With a collision-limit estimate on CCSD(T)//PBE0-D3(BJ), we obtain for the gas-phase reaction SnH2(PH3) → SnH2 + PH3 (remark: not checked against measurements) an upper bound on log10(k∞/s⁻¹) at 200 °C of 9.9, an upper bound on log10(k∞/s⁻¹) at 300 °C of 10.9 and an upper bound on log10(k∞/s⁻¹) at 400 °C of 11.7.
Calculations on a Si atom (bonded to 3 O at 1.63 to 1.65 Å and 1 Si at 2.47 Å; 1.4 Å from the defect's centre; 2.2 Å into the amorphous SiO2 from the Si/SiO2 interface at the channel's lower face) at an O vacancy (charge 0; 0.9 Å into the amorphous SiO2 from the Si/SiO2 interface at the channel's lower face) in a stack of HfO2/SiO2/(001) Si heterostructure with PBEsol ΔSCF on HSE06 geometries (remark: atoms' shifts narrowly missed their lab check; one small model of the interface; the frozen core made Si's shifts 12% too large in test molecules) yield a Si 2p core-level shift relative to the same atom in the defect-free structure of -0.84 eV, an initial-state component of the Si 2p CLS vs. the same atom in the defect-free cell of -0.04 eV and a Si 2p ΔBE, final-state part (with defect minus without, same atom) of -0.80 eV.
With r2SCAN+rVV10, we obtain for polar orthorhombic (Pca21) ZrO2 with Ba on 6.25% of the cation sites and compensating vacancies on 3.12% of the O sites ((001) film, -2% biaxial strain, one Zr30Ba2O62 SQS) a density of 6.177 g/cc and an effective frequency of the polar phonons of 309 1/cm.
Calculations on an Ir atom dissolved interstitially in amorphous W64B20N16 (largest-void insertion with ionic relaxation, mean of the per-site values) with r2SCAN (remark: this method missed its lab check; a learned potential made the glass; other atoms move most in some hops; single hops understate the barrier to diffusion) yield a minimum single-hop barrier of 2.10 eV and a solution energy at the saddle point of the lowest-barrier hop, relative to bulk Ir of 2.24 eV.
With LAK + Boltzmann transport with a constant mean free path, we obtain for Mo2OsB2 (Pnnm) (r2SCAN structure, axes c < a < b) (remark: the same calculation in r2SCAN missed its lab check) an initial slope dρ_H/dB of the ordinary Hall resistivity for B ∥ a at 295 K (negative if electron-like) of -2.40 ×10⁻¹⁰ m³/C, an ordinary R_H at 295 K (H ∥ b, low-field limit, negative if electron-like) of -0.700 ×10⁻¹⁰ m³/C, an ordinary Hall coefficient R_0 in the low-field limit (T = 295 K, H ∥ c, negative for electrons) of 0.459 ×10⁻¹⁰ m³/C and an ordinary R_H at 295 K (low-field limit, directional average, negative if electron-like) of -0.881 ×10⁻¹⁰ m³/C.
With HSE06 ΔSCF on r2SCAN+rVV10 geometries, we obtain for a Cl atom (bonded to Mo; one of 2 alike) of intact adsorbed MoO2Cl2 on bare GaAs(110) (coverage 0.74 per nm²) (remark: not checked against measurements; less sure, as electrons probably drifted into a level that the hole pulls down) a Cl 2p3/2 core-level shift with respect to Mo-bound Cl in gaseous MoO2Cl2 of -3.21 eV.
With a mean-field microkinetic model on optB88-vdW//rev-vdW-DF2 (worse than guessing on published processes), we obtain for Ir thermal ALD on Ir(111) with Ir(C2H4)2(acac) as precursor, O2 as first co-reactant and NH3 as second co-reactant (doses: 10 Pa for 2 s then 100 Pa for 10 s then 100 Pa for 10 s, with 5 s purges, acac: acetylacetonate) (remark: this model missed its lab check; the model has no sink for the precursor's carbon, so any that stays limits growth; no growth of Ir, with solid C favoured; that may be false, as this functional puts deposition too far uphill; not yet steady) a net Ir atom uptake per ALD cycle at 100 °C of 0.00 atoms/nm².
Calculations on an ordered monolayer of the thiol C8H18S (R-SH → RS* + ½ H2, R = octyl) on bare Au(111) (5.49 molecules per nm², 2 per cell) with optB88-vdW on rev-vdW-DF2 geometries (remark: this kind of calculation missed its lab check; without the metal adatoms that real thiolates bind; such changes were mostly too negative; noisy by about 0.05 eV; without the herringbone reconstruction) yield a ΔΦ of -1.41 eV.
Calculations on a Zn atom (bonded to 4 O at 1.91 to 2.01 Å) in low-density amorphous InGaZnO4 (4.75 g/cm³) (undefected host, quenched structure no. 7) with LAK on r2SCAN geometries (remark: such values missed their lab check; a learned potential made the glass) yield a ⁶⁷Zn quadrupolar coupling constant C_Q of 16.0 MHz.
Calculations on wurtzite-structure ZnO with 66.7% of its cation sites occupied by Mg ((0001) film, equibiaxial strain -1%, one SQS realization (Mg32Zn16O48), single polarization domain) with r2SCAN+rVV10 yield a clamped-ion piezoelectric constant e33 of -0.32 C/m2, an e33 (internal-strain contribution) of 1.78 C/m2 and a clamped-ion elastic modulus C33 of 287 GPa.
Calculations on the reaction Al(N(CH3)2)F* → Al(N(CH3)2)* + F* on Al/Co-terminated CoAl(110) with r2SCAN+rVV10//rev-vdW-DF2 (remark: the same calculation in rev-vdW-DF2 missed its lab check; the slab's lower magnetic state isn't used) yield an E_TS − E_IS, with the adsorbed reactant as initial state of 0.89 eV.
Calculations on AlH3Cl* → AlH3* + Cl* on the Al-terminated Al3Ta(110) surface with optB88-vdW//rev-vdW-DF2 (remark: the same calculation in rev-vdW-DF2 missed its lab check) yield an E_TS − E_IS, with the adsorbed reactant as initial state of 0.11 eV.